Crystal	Space group	Case	Functional	Remark	Ionization energy [eV]
In2AlAsSb2	P3m1	(11-20) surface, 4.4 Å film	PBE	-	4.93
KHS (010)	P2₁/m	9.7 Å film	HSE06	-	5.69
Ga4Se3S	-	sheet	PBEsol	doubtful	6.02
CdZn₂Te₃ (112̄0)	P3m1	6.7 Å film	PBE	-	5.28
α-Ga₂O₃ (0001)	-	6.7 Å film	rev-vdW-DF2	-	7.18
PbHfS₃ (010)	Pnma	3.8 Å film	PBE	-	6.41
CdHgTe2	P3m1	(11-20) surface, 9.2 Å film	rSCAN	-	5.50
InAlO₃ (112̄0)	R3m	6.5 Å film	HSE06@PBE	-	7.73